DFT results

## Ir (Fm-3m), I migration by the interstitial mechanism, on the way I takes a site of Ir and pushes that atom out, under 1 bar each of HI and H2, as if the solution stayed dilute and no compound formed
PBEsol + harmonic transition-state theory on rescaled r²SCAN geometries and vibrations results
remark: not checked against measurements; the small cell strains the interstitial, raising its energy; the small cell strains the saddle, raising its energy
log₁₀[Φ/(atoms m⁻¹ s⁻¹)] at 100 °C: -179.0
log₁₀[Φ/(atoms m⁻¹ s⁻¹)] at 400 °C: -91.7
log₁₀[Φ/(atoms m⁻¹ s⁻¹)] at 800 °C: -51.1